Calculated properties

| Compound | Space group | Theory | Result |
|---|---|---|---|
| CuCoF6 | No. 2 | r2SCAN+U | E_f -1.90 eV per atom |
| CsBr2F | No. 47 | r2SCAN+rVV10 | magnetic moment 0.00 μB/atom |
| Cs2AuTl | No. 225 | PBE | E_f 0.03 eV per atom |
| Na2RuTaO6 | No. 146 | r2SCAN | magnetic moment 0.00 μB/atom |